1. Cs4RbSiBiAs2 [P2_1/m], temperature: 300: r2SCAN meta-GGA lattice thermal conductivity along the most conductive direction at 300 K (BTE, r2SCAN) 0.30 W m-1 K-1, average lattice thermal conductivity κ_L at 300 K without isotope scattering (Boltzmann transport equation, r2SCAN) 0.23 W m-1 K-1, relative weight of four-phonon processes in the scattering of heat-conducting phonons at 300 K (r2SCAN Boltzmann transport) 20.1 %, r2SCAN BTE mean free path Λ_50 at 50% thermal conductivity accumulation at 300 K 5.4 nm, lattice thermal conductivity along the a axis at 300 K from the Boltzmann transport equation with r2SCAN 0.17 W m-1 K-1, κ_lat,b (300 K, BTE, r2SCAN) 0.30 W m-1 K-1
2. CsBa2GaTe4 [Pnma], temperature: 300: r2SCAN+rVV10 lattice thermal conductivity along the most conductive direction at 300 K (BTE, r2SCAN) 0.32 W m-1 K-1, average lattice thermal conductivity κ_L at 300 K without isotope scattering (Boltzmann transport equation, r2SCAN) 0.29 W m-1 K-1, relative weight of four-phonon processes in the scattering of heat-conducting phonons at 300 K (r2SCAN Boltzmann transport) 14.1 %, r2SCAN BTE mean free path Λ_50 at 50% thermal conductivity accumulation at 300 K 4.8 nm, lattice thermal conductivity along the a axis at 300 K from the Boltzmann transport equation with r2SCAN 0.32 W m-1 K-1, κ_lat,b (300 K, BTE, r2SCAN) 0.27 W m-1 K-1